## low-density a-InGaZnO₄ (ρ = 5.53 g/cm³), O atom (bonded to 2 Ga and 1 Zn; to 3 Ga and 1 Zn without the defect; 3.39 Å from the defect) at an O vacancy (charge +2; the missing O was bonded to 2 Ga and 1 Zn; nearest metals Ga at 1.8 Å, Zn at 2.0 Å, Ga at 2.1 Å, Ga at 3.3 Å and Ga at 3.7 Å)
r²SCAN results
remark: not checked against measurements; a learned potential made the glass; without the cell's charged background, about 0.2 eV higher per unit of positive charge; with the core hole its sign may differ
ΔEB(O 1s, initial state) with respect to the pristine-film O average: -0.22 eV
initial-state oxygen 1s core-electron binding energy minus that of the same atom without the defect: 0.42 eV